Simulation summary

Calculations on Nb₆MoPt in No. 139 with DFT-r2SCAN yield a nearest-neighbour spacing d(Nb–Nb) of 2.81 Å, a dNN(Nb–Mo) of 2.82 Å and a dNN(Nb–Pt) of 2.82 Å.
Calculations on Rb₃CaCe₃S₈ in No. 166 with r2SCAN+rVV10 yield a local magnetic moment on Ce of 0.39 Bohr magnetons.
With DFT-r2SCAN, we obtain for La4Ni2Sn5 in C2/m a tin 5s occupation number per atom of 1.4, a mean energy of the filled tin 5s states measured from the Fermi level of -7.31 eV, a tin 5p occupation number per atom of 2.8 and a mean energy of the filled tin 5p states measured from the Fermi level of -2.21 eV.
With DFT-r2SCAN, we obtain for aluminogermanate sodalite Na₄Al₃Ge₃O₁₂Cl a conduction-band effective mass of 0.49 mₑ.
Calculations on Y2CuZn in P4/mmm with DFT-r2SCAN yield a second-order elastic constant C11 of 111 GPa, a second-order elastic constant C12 of 48.4 GPa, a second-order elastic constant C13 of 51.3 GPa, a second-order elastic constant C33 of 101 GPa, a second-order elastic constant C44 of 39.9 GPa and a second-order elastic constant C66 of 41.4 GPa.
With r2SCAN+rVV10, we obtain for Sb4Te2Se in R-3m a plasma frequency ωp of 0.68 eV, an rms band velocity at the Fermi level of 3.99 ×10⁵ m/s, a ρ·λ of 467 ×10⁻¹⁶ Ω m², a min. plasma freq. of 0.48 eV, a ħω_p (max) of 0.76 eV and a resistivity–mean free path product along the best axis of 383 ×10⁻¹⁶ Ω m².
Calculations on PdIn₄ in No. 123 with DFT-r2SCAN yield a R at λ = 450 nm of 77 %, a R at λ = 550 nm of 75 %, a R at λ = 633 nm of 78 % and a R at λ = 650 nm of 78 %.
With DFT-r2SCAN, we obtain for LiEuO₂ in No. 62 a modulus of rigidity (G) of 47.9 GPa, a Young's modulus of elasticity of 125 GPa, a Poisson's ratio of 0.31, a ρ of 6.04 g/cm3, a hydrostatic bulk modulus of 110 GPa and a universal anisotropy index A^U of 0.46.
Calculations on K₃InPa₂Te₆ in No. 12 with r2SCAN+rVV10 yield a dNN(Pa–Te) of 2.94 Å, a dNN(In–Te) of 3.31 Å and a dNN(K–Te) of 3.42 Å.
With DFT-r2SCAN, we obtain for Sc₂InS in No. 160 a mean atoms-in-molecules (AIM) charge on Sc of 1.46 e, a mean atoms-in-molecules (AIM) charge on In of -1.19 e and a mean atoms-in-molecules (AIM) charge on S of -1.73 e.
With r2SCAN + spin-orbit coupling, we obtain for C₁₄H₉Cl₂NO₅ in No. 2 a r2SCAN band gap with spin-orbit coupling of 2.55 eV.
Calculations on BaPaMoO₆ in No. 163 with r2SCAN + spin-orbit coupling yield a μ₀M_spin of 0.08 T.
Calculations on SrAg₆O₄ in No. 52 with DFT-r2SCAN yield a mean Bader basin volume V_Bader of Ag of 19.0 Å^3, a mean Bader basin volume V_Bader of Sr of 16.4 Å^3 and a mean Bader basin volume V_Bader of O of 12.6 Å^3.
With DFT-r2SCAN, we obtain for Hf2Pt3Au in P4mm an imaginary part of the dielectric constant due to interband transitions at 0.5 eV of 20, an imaginary part of the dielectric constant due to interband transitions at 0.75 eV of 11, an imaginary part of the dielectric constant due to interband transitions at 1 eV of 13, an imaginary part of the dielectric constant due to interband transitions at 1.25 eV of 15, an imaginary part of the dielectric constant due to interband transitions at 1.5 eV of 12 and an imaginary part of the dielectric constant due to interband transitions at 2 eV of 7.2.
Calculations on V5Ir2Pt4 in Pbam with DFT-r2SCAN yield a mean atoms-in-molecules (AIM) charge on V of 1.24 e, a mean atoms-in-molecules (AIM) charge on Ir of -1.03 e and a mean atoms-in-molecules (AIM) charge on Pt of -1.04 e.
Calculations on K₆NiBr₈ in No. 225 with r2SCAN+U+rVV10 yield a dNN(Ni–Br) of 2.63 Å and a dNN(K–Br) of 3.21 Å.